DFT results

With PET-OMat-S (machine-learned potential), we obtain for VCr3B2 in Fmm2 a volume of 10 Å³ per atom.
Calculations on Sc2Si in P6_3/mmc with SevenNet-l3i5 (machine-learned potential) yield a lowest optical phonon at the zone centre (negative if imaginary) of 121.7 cm⁻¹.
With PBEsol, we obtain for CdZn3STe3 in Amm2 a hole mass (harmonic mean over directions) of 0.194 m_e, a shear modulus (Hill average) of 22.24 GPa, a Young's modulus (Hill average) of 58.46 GPa, a highest zone-centre vibration of the computed cell of 271.8 cm⁻¹, a Poisson's ratio (Hill average) of 0.315 and a longitudinal speed of sound in a polycrystal of 3.846 km/s.
Calculations on KTlS in P3m1 with r²SCAN yield a hole mass (harmonic mean over directions) of 1.141 m_e.